Calculated properties

HISS predicts that monoclinic Cd₂Cs₂Po₂S (010) (C2/m) (11.8 Å film) has a theoretical electronic band gap of 2.3 eV.
DFT-HSE06 predicts that a (110) film of Ti4IrCu (about 8 Å thick, with Li for the outermost Cu) has a theoretical electronic band gap of 0.0 eV.